| crystal | system | method | remark | result |
|---|---|---|---|---|
| Si$_3$Ge:N (P-4m2, [N] = 2.5×10²⁰ cm⁻³, 2.08% of Ge sites) | ordered alloy, periodic array of neutral dopants, at the undoped r2SCAN lattice, site symmetry m, no spin-orbit coupling | LAK on r²SCAN geometries | not checked against measurements; another form is close in energy, and other methods may prefer it | shift of the valence band maximum on doping, referenced to the host atomic cores -0.008 eV; fraction of spectral weight preserved at the valence band edge 95 %; atom-projected weight of N at the valence band edge E$_V$ 0.6 %; VBM spin splitting (minority − majority) -0.007 eV; E$_C$(doped) − E$_C$(undoped) with the host cores aligned -0.030 eV; conduction-band-edge spectral weight after doping 61 % |
| cubic ZnS (F-43m) with Ga on 6.25% of the Zn sites (1.6×10²¹ cm⁻³) | periodic array of neutral dopants, at the undoped r2SCAN lattice, no spin-orbit coupling | TASK on r²SCAN geometries | not checked against measurements | shift of the valence band maximum on doping, referenced to the host atomic cores -0.015 eV; fraction of spectral weight preserved at the valence band edge 98 %; atom-projected weight of Ga at the valence band edge E$_V$ 0.4 %; VBM spin splitting (minority − majority) 0.029 eV |
| AlN (hexagonal, P63mc) with 6.25% Si occupancy on the Al site (3.0×10²¹ cm⁻³) | periodic array of neutral dopants, at the undoped r2SCAN lattice, site symmetry 3m, no spin-orbit coupling | LAK on r²SCAN geometries | not checked against measurements; another form is close in energy, and other methods may prefer it; its carriers are neither clearly free nor bound | shift of the valence band maximum on doping, referenced to the host atomic cores -0.056 eV; fraction of spectral weight preserved at the valence band edge 95 %; atom-projected weight of Si at the valence band edge E$_V$ 0.8 % |
| BAs (F-43m) at a substitutional Si doping level of 5.7×10²⁰ cm⁻³ (As-site dopant fraction x = 1.56%) | periodic array of neutral dopants, at the undoped r2SCAN lattice, no spin-orbit coupling | r2SCAN | not checked against measurements | shift of the valence band maximum on doping, referenced to the host atomic cores 0.072 eV; fraction of spectral weight preserved at the valence band edge 98 %; atom-projected weight of Si at the valence band edge E$_V$ 1.7 %; E$_C$(doped) − E$_C$(undoped) with the host cores aligned 0.034 eV; conduction-band-edge spectral weight after doping 100 %; Si contribution to the conduction band minimum 0.4 % |
| bulk SiGe (F-43m) in which 3.12% of the germanium sites are occupied by vanadium (impurity density 7.3×10²⁰ cm⁻³) | ordered alloy, periodic array of neutral dopants, at the undoped r2SCAN lattice, no spin-orbit coupling | r2SCAN | not checked against measurements | shift of the valence band maximum on doping, referenced to the host atomic cores -0.077 eV; fraction of spectral weight preserved at the valence band edge 85 %; atom-projected weight of V at the valence band edge E$_V$ 12 %; VBM spin splitting (minority − majority) 0.130 eV; E$_C$(doped) − E$_C$(undoped) with the host cores aligned 0.060 eV; conduction-band-edge spectral weight after doping 79 % |
| Cl-doped In$_2$O$_3$ (Ia-3, 4.8×10²⁰ cm⁻³, 1.04% of O sites substituted) | periodic array of neutral dopants, at the undoped r2SCAN lattice, no spin-orbit coupling | TASK on r²SCAN geometries | not checked against measurements | shift of the valence band maximum on doping, referenced to the host atomic cores -0.016 eV; fraction of spectral weight preserved at the valence band edge 98 %; atom-projected weight of Cl at the valence band edge E$_V$ 0.1 %; E$_C$(doped) − E$_C$(undoped) with the host cores aligned -0.030 eV; conduction-band-edge spectral weight after doping 99 %; Cl contribution to the conduction band minimum 0.5 % |
| cubic ZnS (F-43m) with Al/(Al+Zn) = 6.25% (1.6×10²¹ cm⁻³) | periodic array of neutral dopants, at the undoped r2SCAN lattice, no spin-orbit coupling | LAK on r²SCAN geometries | not checked against measurements | shift of the valence band maximum on doping, referenced to the host atomic cores -0.134 eV; fraction of spectral weight preserved at the valence band edge 94 %; atom-projected weight of Al at the valence band edge E$_V$ 0.3 %; E$_C$(doped) − E$_C$(undoped) with the host cores aligned -0.077 eV; conduction-band-edge spectral weight after doping 100 %; Al contribution to the conduction band minimum 3.0 % |
| GaSb (F-43m) at a substitutional O doping level of 2.7×10²⁰ cm⁻³ (Sb-site dopant fraction x = 1.56%) | periodic array of neutral dopants, at the undoped r2SCAN+rVV10 lattice, site symmetry 3m, no spin-orbit coupling | TASK on r²SCAN geometries | not checked against measurements; another form is close in energy, and other methods may prefer it | shift of the valence band maximum on doping, referenced to the host atomic cores -0.054 eV; fraction of spectral weight preserved at the valence band edge 92 %; atom-projected weight of O at the valence band edge E$_V$ 0.4 % |
| 2H-MoSe$_2$ (P63/mmc) with a substitutional Sb_Se density of 3.2×10²⁰ cm⁻³ (1% of the Se sublattice) | bulk layered crystal, periodic array of neutral dopants, at the undoped r2SCAN+rVV10 lattice, no spin-orbit coupling | TASK on r²SCAN+rVV10 geometries | not checked against measurements | shift of the valence band maximum on doping, referenced to the host atomic cores 0.040 eV; fraction of spectral weight preserved at the valence band edge 97 %; atom-projected weight of Sb at the valence band edge E$_V$ 1.8 %; E$_C$(doped) − E$_C$(undoped) with the host cores aligned 0.007 eV; conduction-band-edge spectral weight after doping 99 %; Sb contribution to the conduction band minimum 0.2 % |
| 2H-MoTe$_2$ (P63/mmc) with a substitutional Ge_Te density of 5.4×10²⁰ cm⁻³ (2.08% of the Te sublattice) | bulk layered crystal, periodic array of neutral dopants, at the undoped r2SCAN+rVV10 lattice, no spin-orbit coupling | TASK on r²SCAN+rVV10 geometries | not checked against measurements | shift of the valence band maximum on doping, referenced to the host atomic cores -0.021 eV; fraction of spectral weight preserved at the valence band edge 95 %; atom-projected weight of Ge at the valence band edge E$_V$ 0.2 %; E$_C$(doped) − E$_C$(undoped) with the host cores aligned -0.015 eV; conduction-band-edge spectral weight after doping 87 %; Ge contribution to the conduction band minimum 0.7 % |
| AlAs (F-43m) at a substitutional Se doping level of 6.8×10²⁰ cm⁻³ (As-site dopant fraction x = 3.12%) | periodic array of neutral dopants, at the undoped r2SCAN lattice, no spin-orbit coupling | TASK on r²SCAN geometries | not checked against measurements | shift of the valence band maximum on doping, referenced to the host atomic cores -0.061 eV; fraction of spectral weight preserved at the valence band edge 98 %; atom-projected weight of Se at the valence band edge E$_V$ 1.1 %; E$_C$(doped) − E$_C$(undoped) with the host cores aligned -0.082 eV; conduction-band-edge spectral weight after doping 99 %; Se contribution to the conduction band minimum 2.5 % |
| α-Ga2O3 (R-3c) with Mo on 6.25% of the Ga sites (2.6×10²¹ cm⁻³) | periodic array of neutral dopants, at the undoped r2SCAN lattice, no spin-orbit coupling | LAK on r²SCAN geometries | not checked against measurements | shift of the valence band maximum on doping, referenced to the host atomic cores -0.078 eV; fraction of spectral weight preserved at the valence band edge 94 %; atom-projected weight of Mo at the valence band edge E$_V$ 0.3 %; VBM spin splitting (minority − majority) 0.026 eV; E$_C$(doped) − E$_C$(undoped) with the host cores aligned 0.213 eV; conduction-band-edge spectral weight after doping 94 % |
| GaAlAs$_2$:Si (P-4m2, [Si] = 6.8×10²⁰ cm⁻³, 6.25% of Ga sites) | ordered alloy, periodic array of neutral dopants, at the undoped r2SCAN lattice, no spin-orbit coupling | TASK on r²SCAN geometries | not checked against measurements | shift of the valence band maximum on doping, referenced to the host atomic cores -0.055 eV; fraction of spectral weight preserved at the valence band edge 99 %; atom-projected weight of Si at the valence band edge E$_V$ 0.3 %; E$_C$(doped) − E$_C$(undoped) with the host cores aligned -0.125 eV; conduction-band-edge spectral weight after doping 95 %; Si contribution to the conduction band minimum 5.4 % |
| GaAlAs$_2$:Be (P-4m2, [Be] = 6.8×10²⁰ cm⁻³, 6.25% of Ga sites) | ordered alloy, periodic array of neutral dopants, at the undoped r2SCAN lattice, no spin-orbit coupling | LAK on r²SCAN geometries | not checked against measurements | shift of the valence band maximum on doping, referenced to the host atomic cores 0.063 eV; fraction of spectral weight preserved at the valence band edge 99 %; atom-projected weight of Be at the valence band edge E$_V$ 0.7 %; E$_C$(doped) − E$_C$(undoped) with the host cores aligned 0.071 eV; conduction-band-edge spectral weight after doping 94 %; Be contribution to the conduction band minimum 0.4 % |
| diamond (Fd-3m) with B_C defects at a concentration of 1.4×10²¹ cm⁻³ (site fraction 0.781%) | periodic array of neutral dopants, at the undoped r2SCAN lattice, no spin-orbit coupling | TASK on r²SCAN geometries | not checked against measurements | shift of the valence band maximum on doping, referenced to the host atomic cores 0.164 eV; fraction of spectral weight preserved at the valence band edge 95 %; atom-projected weight of B at the valence band edge E$_V$ 2.7 %; E$_C$(doped) − E$_C$(undoped) with the host cores aligned 0.064 eV; conduction-band-edge spectral weight after doping 99 %; B contribution to the conduction band minimum 0.4 % |
| 2H-MoS$_2$ (P63/mmc) with a substitutional P_S density of 5.8×10²⁰ cm⁻³ (1.56% of the S sublattice) | bulk layered crystal, periodic array of neutral dopants, at the undoped r2SCAN+rVV10 lattice, no spin-orbit coupling | r²SCAN on r²SCAN+rVV10 geometries | not checked against measurements | shift of the valence band maximum on doping, referenced to the host atomic cores 0.069 eV; fraction of spectral weight preserved at the valence band edge 96 %; atom-projected weight of P at the valence band edge E$_V$ 2.5 %; E$_C$(doped) − E$_C$(undoped) with the host cores aligned 0.019 eV; conduction-band-edge spectral weight after doping 98 %; P contribution to the conduction band minimum 0.2 % |
| 2H-WSe$_2$ (P63/mmc) with a substitutional Sn_W density of 6.7×10²⁰ cm⁻³ (4.17% of the W sublattice) | bulk layered crystal, periodic array of neutral dopants, at the undoped r2SCAN+rVV10 lattice, site symmetry -6m2, no spin-orbit coupling | r²SCAN on r²SCAN+rVV10 geometries | not checked against measurements; another form is close in energy, and other methods may prefer it | shift of the valence band maximum on doping, referenced to the host atomic cores -0.077 eV; fraction of spectral weight preserved at the valence band edge 52 %; atom-projected weight of Sn at the valence band edge E$_V$ 6.1 %; VBM spin splitting (minority − majority) 0.127 eV; E$_C$(doped) − E$_C$(undoped) with the host cores aligned 0.023 eV; conduction-band-edge spectral weight after doping 86 % |
| AlP (F-43m) at a substitutional Be doping level of 7.6×10²⁰ cm⁻³ (Al-site dopant fraction x = 3.12%) | periodic array of neutral dopants, at the undoped r2SCAN lattice, no spin-orbit coupling | TASK on r²SCAN geometries | not checked against measurements | shift of the valence band maximum on doping, referenced to the host atomic cores 0.108 eV; fraction of spectral weight preserved at the valence band edge 98 %; atom-projected weight of Be at the valence band edge E$_V$ 0.9 %; E$_C$(doped) − E$_C$(undoped) with the host cores aligned 0.084 eV; conduction-band-edge spectral weight after doping 100 %; Be contribution to the conduction band minimum 0.7 % |
| HfS2 (P-3m1) with Re on 11.1% of the Hf sites (1.7×10²¹ cm⁻³) | bulk layered crystal, periodic array of neutral dopants, at the undoped r2SCAN+rVV10 lattice, no spin-orbit coupling | TASK on r²SCAN+rVV10 geometries | not checked against measurements | shift of the valence band maximum on doping, referenced to the host atomic cores 0.005 eV; fraction of spectral weight preserved at the valence band edge 96 %; atom-projected weight of Re at the valence band edge E$_V$ 0.9 %; VBM spin splitting (minority − majority) 0.018 eV; E$_C$(doped) − E$_C$(undoped) with the host cores aligned -0.012 eV; conduction-band-edge spectral weight after doping 76 % |
| InN (hexagonal, P63mc) with 6.25% Te occupancy on the N site (2.0×10²¹ cm⁻³) | periodic array of neutral dopants, at the undoped r2SCAN lattice, no spin-orbit coupling | TASK on r²SCAN geometries | not checked against measurements | shift of the valence band maximum on doping, referenced to the host atomic cores 0.180 eV; fraction of spectral weight preserved at the valence band edge 62 %; atom-projected weight of Te at the valence band edge E$_V$ 24 %; E$_C$(doped) − E$_C$(undoped) with the host cores aligned -0.140 eV; conduction-band-edge spectral weight after doping 87 %; Te contribution to the conduction band minimum 1.4 % |
| γ-polytype InSe (R3m) where As occupies 6.25% of the Se sites, dopant density 1.1 × 10²¹ cm⁻³ | bulk layered crystal, periodic array of neutral dopants, site beside 3 In (in its layer's lower half, along z), at the undoped r2SCAN+rVV10 lattice, site symmetry 3m, no spin-orbit coupling | LAK on r²SCAN+rVV10 geometries | not checked against measurements; another form is close in energy, and other methods may prefer it | shift of the valence band maximum on doping, referenced to the host atomic cores 0.245 eV; fraction of spectral weight preserved at the valence band edge 92 %; atom-projected weight of As at the valence band edge E$_V$ 9.2 %; E$_C$(doped) − E$_C$(undoped) with the host cores aligned 0.090 eV; conduction-band-edge spectral weight after doping 95 %; As contribution to the conduction band minimum 1.5 % |
| F-43m AlP with [Cd_Al] = 1.5×10²¹ cm⁻³ (6.25% of Al sites) | periodic array of neutral dopants, at the undoped r2SCAN lattice, no spin-orbit coupling | r2SCAN | not checked against measurements | shift of the valence band maximum on doping, referenced to the host atomic cores 0.223 eV; fraction of spectral weight preserved at the valence band edge 77 %; atom-projected weight of Cd at the valence band edge E$_V$ 7.3 %; E$_C$(doped) − E$_C$(undoped) with the host cores aligned 0.117 eV; conduction-band-edge spectral weight after doping 96 %; Cd contribution to the conduction band minimum 3.3 % |
| F-43m BP with [Ge_B] = 2.7×10²¹ cm⁻³ (6.25% of B sites) | periodic array of neutral dopants, at the undoped r2SCAN lattice, no spin-orbit coupling | HSE06 on r²SCAN geometries | not checked against measurements | shift of the valence band maximum on doping, referenced to the host atomic cores -0.047 eV; fraction of spectral weight preserved at the valence band edge 97 %; atom-projected weight of Ge at the valence band edge E$_V$ 4.2 %; E$_C$(doped) − E$_C$(undoped) with the host cores aligned -0.296 eV; conduction-band-edge spectral weight after doping 92 %; Ge contribution to the conduction band minimum 8.9 % |
| α-Ga$_2$O$_3$ (R-3c) with Nb/(Nb+Ga) = 3.12% (1.3×10²¹ cm⁻³) | periodic array of neutral dopants, at the undoped r2SCAN lattice, no spin-orbit coupling | r2SCAN | not checked against measurements; dopant states pin the Fermi level, so the carrier count is an estimate | shift of the valence band maximum on doping, referenced to the host atomic cores -0.037 eV; fraction of spectral weight preserved at the valence band edge 97 %; atom-projected weight of Nb at the valence band edge E$_V$ 0.1 %; VBM spin splitting (minority − majority) 0.006 eV; E$_C$(doped) − E$_C$(undoped) with the host cores aligned 0.100 eV; conduction-band-edge spectral weight after doping 96 % |